Calculated properties

Formula & System & Method & Remark & Initial-state chemical shift of the Zn 1s binding energy from its mean in the defect-free film [eV] & Initial-state chemical shift of the Zn 1s XPS binding energy from the same atom's defect-free value [eV] \\
\hline
amorphous InGaZnO4 & Zn atom (bonded to 5 O; 2.63 Å from the defect) at interstitial H (charge +1; as a hydroxyl; nearest metals Zn at 2.5 Å, Ga at 2.5 Å, In at 2.6 Å, Zn at 2.6 Å and In at 2.9 Å) & DFT (r2SCAN) & not checked against measurements; a learned potential made the glass; includes a lasting rearrangement of the glass; without the cell's charged background, about 0.2 eV higher per unit of positive charge; with the core hole its sign may differ & 0.13 & -0.13 \\